Computed values

Compound & System & Theory & Remark & Energy gain per atom on clustering of isolated adatoms (positive if clustering is favourable) [eV] & Detachment energy of one atom to an isolated adatom [eV] & Average energy per atom needed to remove all atoms of the cluster from the surface to vacuum as free atoms [eV] \\
\hline
Mn_2 on clean Ti-terminated TiN(111) & lowest form found, unreacted with the surface & DFT (PBEsol) & the same calculation in r2SCAN+rVV10 missed its lab check; the slab's magnetism may be an artefact & 0.17 & 0.34 & 3.63 \\